First-principles data

crystal; symmetry; system; method; result
Al8P5Sb3; No. 38; neutral antimony vacancy defect (VSb) (site 1 of 2), 32-atom supercell; HSE06; "calculated largest Eg near the Fermi energy 0.438 eV; calculated gap between the highest occupied and lowest unoccupied levels 0.438 eV; net spin magnetisation per cell 1 Bohr magnetons; highest spin moment of any atom 0.094 Bohr magnetons"
FeO6Pd2; No. 162; 2D form, 1-layer-thick film; LDA+U; net magnetization 0.22 μ_B/atom